Calculated properties

Nb2Rh2InSb (I-42d) by MS0 → calculated smallest direct gap 0.556 eV
Zr4FeCu3 (P4/mmm) by hybrid DFT (HSE06) (remark: doubtful: the result may have an error that comes from the set-up or the analysis) → lowest optical phonon at the zone centre (negative if imaginary) -399.5 cm⁻¹
ordered In0.5Ga0.5P (Pmm2) by hybrid DFT (HSE06) → calculated band gap 0.00 eV [measured: In0.5Ga0.5P (phase not stated): band gap 1.8 eV]
ordered GaAs0.25Sb0.75 (I-42m) by vdW-DF-C09 → volume 27.7 Å³/atom
Ru9Al (P-6m2), -1.5% biaxial strain in the (11-20) plane by GFN1-xTB (tight binding) → volume 13.6 Å³/atom
Pb3SnSeTe2S (Pmm2), under biaxial strain of +1.6% in the (001) plane by hybrid DFT (HSE06) → lattice constant a 4.471 Å, lattice constant b 6.417 Å, lattice constant c 8.771 Å, density 7.302 g/cm³, mean distance to the nearest neighbour 3.056 Å, shortest distance from Se to its first shell of neighbours 2.955 Å
Ca2ZnWO6 (I4/m) by DFT (PBEsol) (remark: doubtful) → hole mass (harmonic mean over directions) 0.725 m_e
TlVF8 (Amm2), uniaxial [001] strain of +2% by GW (G0W0@r2SCAN) → calculated smallest direct gap 4.895 eV
zinc selenide (ZnSe) (P4_2/mnm), under biaxial strain of -0.75% in the (100) plane by DD-RSH-CAM → calculated smallest direct gap 2.977 eV [measured: unstrained ZnSe (cubic, F-43m): band gap 2.8 eV]
Mo3PtS4Te4 (R3m) by hybrid DFT (HSE06) (remark: doubtful: it includes the strain energy of another functional's geometry) → formation energy -0.53 eV/atom
LuInSn2 (P4/nmm) by PET-OMAD-S (machine-learned potential) → lowest optical phonon at the zone centre (negative if imaginary) 36.74 cm⁻¹
Rb2MnBr4 (I4/mmm), using the Rb2MnCl4 cell parameters by DFT (PBEsol) → magnetic moment 0.70 μB/atom